We ran r²SCAN+rVV10 on a free-standing (001) slab of tetragonal (P42/nmc) HfO<sub>2</sub> with 6 cation layers (planes indexed using lattice constants 3.6, 3.6, 5.2 Å, after adsorption of 1 HCl on each face of the 25 Å² cell) (remark: not checked against measurements; the film left that phase as it relaxed, and what it became depends on the search; sensitive to the arrangement of H) and found that its distance between cation planes 1 and 2, counting from the side with the higher vacuum potential is 2.654 Å, its distance between cation planes 2 and 3, counting from the side with the higher vacuum potential is 2.648 Å, its distance between cation planes 3 and 4, counting from the side with the higher vacuum potential is 2.645 Å, its distance between cation planes 4 and 5, counting from the side with the higher vacuum potential is 2.645 Å and its distance between cation planes 5 and 6, counting from the side with the higher vacuum potential is 2.623 Å.
When an unsupported (111) nanosheet comprising 4 cationic layers of orthorhombic Pca21-Hf<sub>0.5</sub>Zr<sub>0.5</sub>O<sub>2</sub> (polar axis: c, ordering: alternate Hf/Zr planes, supercell: 1×2, O²⁻ transferred from negative to positive face: 1 per 91 Å²) is calculated with r²SCAN+rVV10 (remark: not checked against measurements), the interlayer spacing between cation layers 1 and 2 (numbered from the positively polarized surface) is 2.992 Å, the interlayer spacing between cation layers 2 and 3 (numbered from the positively polarized surface) is 2.944 Å and the interlayer spacing between cation layers 3 and 4 (numbered from the positively polarized surface) is 2.945 Å.